DFT results

With DFT-LDA, we obtain for RhNiSi2 in P4mm (remark: doubtful: it includes the strain energy of another functional's geometry) an energy of formation of -0.7 eV per atom.
Calculations on a (311)-oriented surface of BaBi3 in Pm-3m (4.6 Å thick film) with r2SCAN meta-GGA yield a mean distance to the nearest neighbour of 3.276 Å, a distance between the film's outermost nuclei of 3.463 Å and a shortest distance between two atoms of 3.091 Å.
Calculations on a (001)-oriented surface of ordered Ge0.25Si0.75 in Pmmn (hydrogen-terminated film, 16.4 Å thick) with DFT-LDA yield an electron affinity of 3.9 eV.
Calculations on a two-dimensional crystal of SnTeS4 in C2/m (3 monolayers) with HSE12 yield an ionization potential of 6.3 eV.
With PBEsol+D3(BJ), we obtain for a two-dimensional crystal of SnGeS2Se2 in Cm (2 monolayers) (remark: doubtful) an ionization potential of 5.7 eV.
Calculations on the (100) surface of ThPd2Ge2 in I4/mmm (8.5 Å film) with r2SCAN meta-GGA yield a mean distance to the nearest neighbour of 2.614 Å, a distance between the film's outermost nuclei of 6.938 Å and a shortest distance between two atoms of 2.466 Å.
With HSE06 hybrid DFT, we obtain for Al substituting for Si in Ca3SiO5 in P63mc (1 in 4) (remark: doubtful: it includes the strain energy of another functional's geometry) a substitution energy of 2.9 eV.
With PET-OMat-S (machine-learned potential), we obtain for germanium incorporated on the indium sublattice (Ge_In) in ordered Sc0.75In0.25N in I4/mmm (1 of 4 replaced) a substitution energy of 0.6 eV.
Calculations on In substituting for V (6-fold site) in V3B2 in P4/mbm (1 in 18) with r2SCAN meta-GGA yield a density of states within about 0.4 eV of the Fermi level of 0.415 states/eV per atom.
With r2SCAN meta-GGA, we obtain for Y2Pd2Al in P4/mbm a lattice constant a of 7.482 Å and a lattice constant c of 3.773 Å.
With r2SCAN meta-GGA, we obtain for neutral lithium in an interstitial position (Li_i) in KTaO3 in C2/m (supercell size: 30 atoms) (remark: doubtful: differences from other cells or methods may come from unequal k-meshes, smearings or other settings) a largest spin moment on one atom of 0.278 μB.
Calculations on CrIr5 in Cmmm with mBEEF (remark: doubtful: it includes the strain energy of another functional's geometry) yield an energy of formation of -0.1 eV per atom.
With r2SCAN+D3(BJ)-ATM, we obtain for a (100)-oriented surface of Fr2TaOCl5 in I4mm (3.5 Å thick film) an ionization potential of 6.6 eV.
With HSE06 hybrid DFT, we obtain for a (11-20)-oriented surface of InAl4N2P3 in R3m (7.3 Å thick film) a theoretical smallest direct gap of 1.929 eV.
Calculations on Ti5Ni3 in Im-3m with mBEEF yield a volume of 14 Å³ per atom.
With DFT-LDA, we obtain for Hg substituting for Al (site 6 of 6) in Al8P7As in Amm2 (1 in 16) (remark: doubtful: it includes the strain energy of another functional's geometry) a substitution energy of 2.3 eV.
Calculations on Ti2NbWCo2 in I4/mmm with DFT (PBEsol) yield a longitudinal speed of sound in a polycrystal of 5.382 km/s, a transverse speed of sound in a polycrystal of 2.376 km/s and an elastic Debye temperature of 330.8 K.
With r2SCAN meta-GGA, we obtain for a (100)-oriented surface of CsBeF3 in P2_12_12_1 (4.8 Å thick film) a surface energy of 0.2 J/m².
Calculations on a neutral scandium-on-yttrium antisite (Sc_Y) (site 2 of 2) in YScInN3 in C2 (48-atom supercell, referenced to the pure elements) with r2SCAN+D3(BJ)-ATM+SOC (remark: doubtful: it includes the strain energy of another functional's geometry) yield a defect formation energy of -0.3 eV.
Calculations on potassium incorporated on the yttrium sublattice (K_Y) in ThSi2-type YSi2 (dopant: K, 10%) with r2SCAN meta-GGA yield a lattice constant a of 4.060 Å, a lattice constant c of 14.17 Å, a mean distance from the doped site to its 12 nearest neighbours of 3.142 Å and a change in volume per atom of 1.468 %.
Calculations on copper incorporated on the manganese sublattice (Cu_Mn) (next to 2 Co, 4 Fe and 6 Mn) in Mn2FeCo in Pmm2 (1 of 16 replaced) with DFT (PBEsol) (remark: doubtful) yield a substitution energy of 1.0 eV.
Calculations on a (110)-oriented surface of ordered Hf0.2Ti0.8N in I4/mmm (6.4 Å thick film) with AM05 yield a work function of 2.5 eV.
With DFT (PBEsol), we obtain for MoCoNi2Si5 in I-4m2 (remark: without LO-TO splitting) a top optical phonon of 411 cm⁻¹.
Calculations on a (010)-oriented surface of Pb3SnSe2Te2 in Cm (6.6 Å thick film) with r2SCAN meta-GGA yield a surface energy of 0.4 J/m².
With PBEsol+D3(BJ), we obtain for a neutral Li vacancy in LiBaP in P63/mmc (24-atom cell, from the pure elements) (remark: doubtful: it includes the strain energy of another functional's geometry) a defect formation energy of 1.9 eV.
With MACE-MPA-0 (machine-learned potential), we obtain for gallium incorporated on the tin sublattice (Ga_Sn) (site 2 of 2) in MgGeSn2O6 in R3 (1 of 8 replaced) a substitution energy of -1.2 eV.
With r2SCAN+D3(BJ)-ATM, we obtain for ZnInAl10 in C2/m a density of states within about 0.4 eV of the Fermi level of 0.319 states/eV per atom and an energy of mixing from ZnAl5 and InAl5 in the Cmmm structure of 11.42 meV/atom.
Calculations on ordered Sn0.5Si0.375Ge0.125 in P3m1 with HSE06 hybrid DFT yield a theoretical band gap of 0.7 eV.
Calculations on a (10-11)-oriented surface of La2Pd6Sn in P-3m1 (7.7 Å thick film) with r2SCAN meta-GGA yield a work function of 2.8 eV.
With r2SCAN meta-GGA, we obtain for SrBi2O6 in P6_3/mcm a lattice constant a of 5.547 Å and a lattice constant c of 10.95 Å.
Calculations on Mn3PtS8 in R-3m with rVV10 yield an energy of formation of -0.6 eV per atom.
Calculations on a neutral germanium-on-rhodium antisite (Ge_Rh) (site 3 of 3) in Sr2Rh5Ge4 in Fmmm (33-atom supercell, referenced to the pure elements) with DFT (PBEsol) yield a defect formation energy of 2.1 eV.